BaSrZr2SeS5 (space group P21/m, #11) was studied in r²SCANh, where its computed bandgap energy equals 1.2 eV.
Zr4O5N2 (space group Fmm2) (temperature: 300) was studied in DFT-r2SCAN, where its lattice thermal conductivity along the most conductive direction at room temperature (BTE, r2SCAN) equals 4.50 W/mK, its average LTC at room temperature excluding isotope scattering, from r2SCAN Boltzmann transport calculations equals 4.31 W/mK, its four-phonon scattering fraction for heat-carrying modes at room temperature from the Boltzmann transport equation with r2SCAN equals 12.0 %, its phonon mean free path at 50% cumulative lattice thermal conductivity at room temperature (BTE, r2SCAN) equals 78.4 nm, its lattice thermal conductivity along the a axis at room temperature from the Boltzmann transport equation with r2SCAN equals 4.37 W/mK and its κ_ph(300 K) parallel to b from the Peierls–Boltzmann equation at the r²SCAN level equals 4.50 W/mK.
Ca2Ga3Si3O12F (space group P21/m, #11) was studied in r²SCAN, averaged at 300 K, over all directions, where its average hole effective mass equals 5.60 m_0.
Within r²SCAN+rVV10, a (0001)-oriented Mo8BS16Br3 surface (space group R32, #155) is found to have an E_surf of 0.1 J/m^2.
Within TASK, HgCd3As2Br2 (space group P2/m, #10) is found to have a TASK-calculated energy separation between the lowest direct gap and the fundamental gap of 0.04 eV.
Within DFT-HSE06, LiMgIn3P4 (space group I222) is found to have a computed bandgap energy of 1.8 eV.
TlPb2LaSnSe5 (space group R3m) (gap: G0W0, wavelength: 365, period: 100, width: 30, height: 150) was studied in Meep, on r²SCAN with the gap of G₀W₀@r²SCAN, where its polarization extinction ratio (PER) of the wire grid at 365 nm equals 54.4 dB and its 365 nm transmittance as a wire-grid polarizer equals 56 %.
Within PBEsol+U, KBa7Fe2Ti3Nb3O24 (space group R3m, #160) is found to have a clamped-ion dielectric permittivity ε(∞) of 6.15, a min ω_opt(Γ) of 25 cm-1, a top of the phonon spectrum at Γ with the LO–TO correction applied of 797 cm-1 and an average frequency ω_avg of the polar lattice vibrations of 27 cm-1.
Within anisotropic Eliashberg theory in r²SCAN, Y3CO (space group Fddd, #70) (spin-orbit: if heavy) is found to have a superconducting transition temperature from anisotropic Eliashberg theory in r2SCAN, including any correction for spin-orbit coupling of 0.0 K.
Within DFT-r2SCAN, a (101)-oriented Sr2Mn2BiSbH2 surface (space group P4mm, #99) is found to have an E_surf of 0.7 J/m^2.
Y2Ag7O2Br7Cl2 (space group I4/mmm) was studied in DFT-r2SCAN, where its calculated density equals 5.87 g/cm³, its energy above the convex hull of competing phases equals 46 meV per atom and its atomisation energy per atom equals 3.60 eV per atom.
LiBaGaP2 (space group I-4m2) was studied in DFT-r2SCAN, where its shear elastic modulus equals 36 GPa and its Young's modulus equals 89 GPa.